Crystal  Space group  Case  Functional  Remark  Result
Gd- and Ta-codoped o-HfO₂ (Pca2₁), Gd at 6.25% and Ta at 6.25% of the cation sublattice  -  stress-free, one quasi-random Hf28Gd2Ta2O64 cell, uniform polarization reversal with the polar and spacer layers swapping roles  r²SCAN+rVV10  another path to the same state is lower; 4f levels left out  volume per cation site (at the transition state) 35.57 Å³; calculated band gap (at the transition state) 4.65 eV
one N atom replacing one O atom in a-InGaZnO₄  -  at an O site originally bonded to Ga at 1.83 Å, In at 2.11 Å, In at 2.18 Å, In at 2.27 Å  HSE  a learned potential made the glass; not checked against measurements, and a related check on crystals missed; the RPA puts such levels lower in energy; one site in one model  transition level below conduction band (+1/-1) 0.91 eV
(110) SrTiO₃/BaTiO₃ perovskite SL  -  2 and 2 cation planes in turn, stress-free, space group Pc, pseudocubic axes a ≤ b  GGA-PBEsol  not checked against measurements; the cell is polar, so this may be a frozen ferroelectric's response; omits the quantum motion that keeps real SrTiO3 non-polar  ionic polarization from formal charges 19.4 μC/cm²
bare Mo(110) slab  -  reaction MoO2Cl2 → MoO2Cl2* (between the inhibitors) at a full inhibitor layer of ethanethiol (bound by EtSH → C2H5S* + ½ H2; 5.9 per nm²), 1.54 nm² cell  r²SCAN+rVV10  not checked against measurements; the adsorbed precursor is ionized, so this holds only at about one per cell; the inhibitors move aside, over an unknown barrier; the top may be a constrained point on the way into the layer  activation barrier (from the adsorbed state) 0.77 eV
HfO₂  #29  pair made of a Mg substitutional on Hf and a N substitutional on O (Mg_Hf–N_O), in its lowest form at each charge  DD-r²SCAN  the supercell may bias an open shell's anisotropy; not checked against measurements  slope of the formation energy with tensile biaxial strain in the (001) plane (charge +2, Fermi level at the valence band top) -41 meV/%; slope of the formation energy with tensile strain under uniaxial stress along [100] (charge +2, Fermi level at the valence band top) -9 meV/%
reaction TiCpCl3(g) + 9/2 [AlH(CH3)2]2(g) → TiAl(s) + AlCp(g) + 6 Al(CH3)3(g) + AlCl3(g) + 9/2 H2(g)  -  -  RPBE//rev-vdW-DF2  this method missed its lab check, putting depositions too far uphill  electronic reaction energy 3.85 eV; reaction free energy with each gas at 1 bar (200 °C) -1.32 eV; reaction free energy with each gas at 1 bar (300 °C) -2.29 eV; reaction free energy with each gas at 1 bar (400 °C) -3.27 eV
Si vacancy on Si/W-terminated W5Si3-type W5Si3(101)  -  ideal cut  RPBE  the same calculation in r2SCAN missed its lab check on pure metals' adatoms; its lowest form is W vacancy plus W on Si's site; uses lower magnetic states in which it wasn't relaxed; another, rearranged cut of this plane is lower; this ideal face wouldn't be stable in equilibrium  migration barrier (along [-1-11]) 1.72 eV; activation energy of diffusion, formation plus migration (along [-1-11], stoichiometric crystal at 300 °C) 3.52 eV; saddle-point energy relative to the unreconstructed defect (along [-1-11]) 1.72 eV; migration barrier (across [-1-11]) 1.78 eV; activation energy of diffusion, formation plus migration (across [-1-11], stoichiometric crystal at 300 °C) 3.58 eV; migration barrier counted from the lowest metastable state on its path (across [-1-11]) 1.78 eV
Si  -  pair made of substitutional S and interstitial O (S_Si–Oᵢ), charge 0, Cs symmetry, local vibrational mode: the 2nd highest of 2, mostly of atoms other than the defect's O and S  r²SCAN  -  share of the mode's kinetic energy (on a Si 1.70 Å from the defect's O) 0.40; share of the mode's kinetic energy (on a Si 1.65 Å from the defect's O) 0.36; share of the mode's kinetic energy (on the defect's O) 0.02
β-Si₃N₄  -  Cr substitutional on Si (Cr_Si), charge -2, spin 2, about Cs symmetry, nucleus: Si with 4 N at 1.64 to 1.76 Å, 3.08 Å from the atom with the most spin, mean of 2 alike  HSE  the isotropic part lacks core polarization  isotropic ²⁹Si hyperfine coupling a -7.29 MHz; axial ²⁹Si hyperfine coupling b (A∥ = a + 2b) -0.51 MHz
amorphous In-Ga-Zn oxide (In:Ga:Zn = 1:3:2)  -  O atom (bonded to 2 Ga and 1 Zn at 1.80 to 2.10 Å), defect-free, quenched sample 4  r²SCAN  such values missed their lab check; a learned potential made the glass  quadrupole coupling C_Q of ¹⁷O 5.57 MHz; field-gradient asymmetry η 0.80
gas-phase dissociative electron attachment e⁻ + SiCl(OMe)2 → SiCl(OMe) + OCH3⁻  -  -  B2GP-PLYP-D3(BJ)//ωB97X-D3(BJ)  not checked against measurements  thermochemical threshold energy at 0 K 1.41 eV
a free-standing (001) film of 7 cation layers cut from tetragonal (P42/nmc) Hf0.5Zr0.5O2  -  indexed on a 3.6 × 3.6 × 5.2 Å cell, Hf and Zr in alternate planes, bare  r²SCAN+rVV10  this method missed its lab check  change from the bulk in the spacing between cation layers 1 and 2 (counted from the surface, mean of both faces) 1.8 %; change from the bulk in the spacing between cation layers 2 and 3 (counted from the surface, mean of both faces) 0.8 %; change from the bulk in the spacing between cation layers 3 and 4 (counted from the surface, mean of both faces) 0.3 %
ZnO  -  pair made of a N substitutional on O and a N substitutional on O (N_O–N_O), charge +1, spin 1/2, about C1 symmetry, nucleus: Zn with 3 O at 1.95 to 2.00 Å and 1 Zn at 2.57 Å, 5.25 Å from the atom with the most spin  r²SCAN on HSE06 geometries  this charge is never the stable one; the isotropic part lacks core polarization  isotropic ⁶⁷Zn hyperfine coupling a 37.3 MHz; axial ⁶⁷Zn hyperfine coupling b (A∥ = a + 2b) 0.86 MHz
MeNH2 adsorbed on α-quartz SiO2(0001) with 9.7 geminal silanols per nm²  -  coverage 0.70 per nm², intact  rev-vdW-DF2//r²SCAN+rVV10  the same calculation in r2SCAN+rVV10 missed its lab check  adsorption energy (negative if bound) -0.72 eV
aqueous-phase hydrolysis of the Ga-P linkage by H₃O⁺ in the Ga(OH)₂(H₂O)-PH₂ cluster representing GaP  -  6 further explicit waters, etchant at 1 mol/L, hydrolysis  ωB97M-V/SMD//B3LYP-D4  this method missed its lab check; the change with temperature is unreliable; the metal has fewer neighbors than in many solids, so may react far more easily than its film; the metal may hold too few waters; ωB97M-V's barriers on metals are below measured ones  Gibbs energy barrier at 80 °C (largest rise from the reactants or any minimum reached first) 72.4 kJ/mol; log10 of the Eyring rate per bond in s⁻¹ (80 °C, 1 mol/L of etchant) 2.2; Gibbs energy barrier at 160 °C (largest rise from the reactants or any minimum reached first) 73.3 kJ/mol; log10 of the Eyring rate per bond in s⁻¹ (160 °C, 1 mol/L of etchant) 4.1
the gas-phase ion-pair formation e⁻ + Zr(SiCl3)Cl3 → ZrCl3⁺ + SiCl3⁻ + e⁻  -  -  ωB97M-V//ωB97X-D3(BJ)  not checked against measurements  thermochemical threshold energy at 0 K 7.31 eV
lone Ga atom on a substrate-free pristine 1H-WS₂ single layer  -  -  RPBE on r²SCAN+rVV10 geometries  the same calculation in r2SCAN+rVV10 missed its lab check  binding energy (at its deepest site, against the free atom, positive if bound) 0.30 eV; energy relative to the free atom (at the transition state for passing through) 5.76 eV
Cl_O defect in a-In-Ga-O (In/Ga = 1/5)  -  at an O site originally bonded to Ga at 1.84 Å, Ga at 1.84 Å, Ga at 1.92 Å, Fermi level at the conduction band minimum, against ½Cl2 and ½O2  r²SCAN  a learned potential made the glass; not checked against measurements; one site in one model; includes a lasting rearrangement of the glass  formation energy (charge +1) 2.54 eV; formation energy (charge -1) 2.80 eV
amorphous 2:1:2 indium-gallium-zinc oxide  -  O atom (bonded to 2 In, 1 Ga and 1 Zn; 3.52 Å from the defect) at interstitial H (charge +1; as a hydroxyl; nearest metals In at 2.5 Å, Ga at 2.7 Å, In at 2.7 Å, In at 2.9 Å and Ga at 2.9 Å)  r²SCAN  not checked against measurements; a learned potential made the glass; without the cell's charged background, about 0.2 eV higher per unit of positive charge; with the core hole its sign may differ  initial-state O 1s binding-energy shift (relative to its element's mean in the defect-free film) 0.02 eV; initial-state O 1s binding-energy shift (relative to the same atom without the defect) 0.18 eV
NF3 adsorbed on a free monolayer of h-BN  -  coverage 0.74 per nm², intact  r²SCAN+rVV10  not checked against measurements  adsorption energy (negative if bound) -0.20 eV
ScSi  #63  Si self-interstitial (Siᵢ)  r²SCAN  not checked against measurements  migration volume (along a) 7.9 Å³; Vineyard attempt frequency (along a) 12 THz; magnitude of the saddle's imaginary frequency (along a) 4.1 THz
RhAl  Pm-3m  free-standing 0.98 nm diameter [110] nanowire, 24 atoms per repeat, as Al12Rh12  PBEsol on rescaled r²SCAN geometries  not checked against measurements  excess energy over the bulk crystal (0 K) 0.866 eV/atom; excess energy per nominal surface area (0 K) 2.58 J/m²
product complex for the gas-phase ligand-exchange reaction InF₃ + AlH(CH₃)₂ → InHF₂ + Al(CH₃)₂F  -  singlet  r²SCAN-D4//ωB97X-D3(BJ)  not checked against measurements  enthalpy at 298 K relative to the separated reactants -379.2 kJ/mol
Al₂O₃ (amorphous, 7.2 surface OH per nm²)  -  Cl atom (in a molecule with no bond to the surface; bonded to Si; accepting an H bond from O) of intact adsorbed SiMe3Cl, coverage 0.90 per nm²  r²SCAN ΔSCF on r²SCAN+rVV10 geometries  its lab check passed, but had no case like this; one small patch, and a learned potential made the glass; the surface is metastable, as it has a lower form; at best metastable, as a reacted form is lower  core-level Cl 2p3/2 binding energy (from the vacuum level of the adsorbate-free surface, calibrated to one measured line) 204.74 eV